First-principles data

Formula & System & Method & Remark & Electron-impact TICS at 500 eV [Å²] & Electron-impact TICS at 1000 eV [Å²] \\
\hline
gaseous F2 & name: fluorine & binary-encounter-Bethe (BEB) theory on G0W0 levels//ωB97X-D3(BJ) & not checked against measurements & 1.69 & 1.09 \\